Formula  Space group  Functional  Remark  Result
Cs2Cu2SnS4  Ibam  r2SCAN  -  net magnetic moment μ 0.00 μ_B/atom
Ba3Mn2Cd4Sb6  C2/m  HSE06  -  computed minimum direct band gap 0.92 eV; computed energy gap including spin-orbit interaction 0.80 eV
Ba5Hf5Ge2S19  P21  r²SCAN+rVV10  without LO-TO splitting  highest phonon wavenumber at q = 0 (without LO–TO splitting) 449 cm^-1
InSnSbO6  P312  HSE06  -  net magnetic moment μ 0.00 μ_B/atom